crystal; symmetry; case; functional; remark; E_surf [J/m²]
BaAu2SiSe4; I222; (001) surface, 12.4 Å film; PBEsol; -; 0.28
(100) Fr₂HgF₂Cl₂ surface; I4/mmm; thickness t = 5.0 Å; HISS; doubtful: it includes the strain energy of another functional's geometry; 0.15
(110) ordered Zr₀.₈Ti₀.₂C surface; I4/mmm; thickness t = 9.2 Å; r2SCAN; -; 1.64
(010) PtNi₂ surface; C2/m; thickness t = 5.5 Å; HSE06; doubtful: it includes the strain energy of another functional's geometry; 1.72
(001) Nb₆Mo₅Co surface; Immm; thickness t = 13.5 Å; HSE06; doubtful: it includes the strain energy of another functional's geometry; 3.07
(100) BaCo₂Si₂ surface; I4/mmm; thickness t = 7.8 Å; HSE06; doubtful: it includes the strain energy of another functional's geometry; 1.47
(110) CoCuAl₂ surface; Fm3̄m; thickness t = 6.1 Å; SevenNet-0 (machine-learned potential); -; 1.18
(001) MnNi₂ surface; I4₁/amd; thickness t = 16.2 Å; LDA; doubtful: it includes the strain energy of another functional's geometry; 2.66
(110) Hf₃In₄ surface; P4/mbm; thickness t = 14.3 Å; r2SCAN; -; 1.12
(112̄0) RbScS₂ surface; R3̄m; thickness t = 5.7 Å; HSE06; -; 0.59
ZrSnO4; C2/c; (010) surface, 10.6 Å film; PBEsol; -; 0.88
(112̄0) Ca₄PdAu₂Ag surface; R3̄m; thickness t = 10.1 Å; PBEsol; -; 0.68
HfTiMoCu; P4mm; (110) surface, 9.1 Å film; HSE06; doubtful: it includes the strain energy of another functional's geometry; 2.09
(101̄0) HfRhGe surface; P6̄2m; thickness t = 5.7 Å; r2SCAN+SOC; doubtful: it includes the strain energy of another functional's geometry; 2.42
(112̄0) ordered Ga₀.₂₅Al₀.₇₅P₀.₅As₀.₅ surface; P3m1; thickness t = 7.9 Å; r2SCAN+rVV10; -; 0.93
(101̄0) CsVMo₂O₈ surface; P3̄m1; thickness t = 9.8 Å; PBEsol; -; 0.97
(001) MnIr₂Ni₆ surface; P1̄; thickness t = 5.4 Å; PBEsol; not the ground state; 2.76
(110) RuFeRhGa surface; F4̄3m; thickness t = 6.3 Å; HSE06; doubtful: it includes the strain energy of another functional's geometry; 2.32
(010) Ag₂In surface; Pnma; thickness t = 8.4 Å; MS1; doubtful: it includes the strain energy of another functional's geometry; 0.83
Ti2TaAl9; C2/m; (100) surface, 6.8 Å film; optB88-vdW; doubtful: it includes the strain energy of another functional's geometry; 1.61
(010) SrRh₂Ga₂ surface; Fddd; thickness t = 7.8 Å; vdW-DF-cx; doubtful: it includes the strain energy of another functional's geometry; 1.54
(100) HfGaAl surface; P4/nmm; thickness t = 3.8 Å; LDA; -; 1.89
(110) Heusler TiRu₂Si surface; -; thickness t = 18.9 Å; HISS; doubtful: it includes the strain energy of another functional's geometry; 3.20
(100) Pd₅Au₇ surface; C2/m; thickness t = 19.3 Å; rev-vdW-DF2; doubtful: it includes the strain energy of another functional's geometry; 1.55
CsCdBiBr6; P312; (11-20) surface, 3.6 Å film; PET-OMAD-S (machine-learned potential); -; 0.13
(0001) Mg₆RhAg₂ surface; P3̄m1; thickness t = 8.7 Å; WC; doubtful: it includes the strain energy of another functional's geometry; 0.94
(112̄0) V₃Ru₄Zn surface; R3̄m; thickness t = 6.3 Å; r2SCAN; -; 2.68
VGa2Al8; P-1; (001) surface, 20.8 Å film; r2SCAN; doubtful: it includes the strain energy of another functional's geometry; 0.98
(001) IrCo₈ surface; I4/mmm; thickness t = 5.3 Å; HSEsol; doubtful: it includes the strain energy of another functional's geometry; 2.23
(110) MgPdAu₆ surface; Fmmm; thickness t = 4.7 Å; PBEsol; -; 1.04
(110) Zn₂CdO₃ surface; Cmc2₁; thickness t = 10.1 Å; SevenNet-l3i5 (machine-learned potential); -; 0.80
(101) Ta₂Nb₂Mn surface; I4/mmm; thickness t = 12.4 Å; HISS; doubtful: it includes the strain energy of another functional's geometry; 3.27